First-principles data

r2SCAN gives a Ga atom (bonded to 5 O; to 4 O without the defect; 2.85 Å from the defect) at interstitial H (charge -1; as a hydroxyl; nearest metals Ga at 2.4 Å, Ga at 2.5 Å, Ga at 2.6 Å, Ga at 2.6 Å and Ga at 2.9 Å) in amorphous Ga2O3 (a-Ga2O3) (remark: not checked against measurements; a learned potential made the glass; metals trap two of the electrons; includes a lasting rearrangement of the glass; without the cell's charged background, about 0.2 eV higher per unit of positive charge; with the core hole its sign may differ) an initial-state Ga 1s binding-energy shift (relative to its element's mean in the defect-free film) of -0.19 eV and an initial-state Ga 1s binding-energy shift (relative to the same atom without the defect) of -0.36 eV.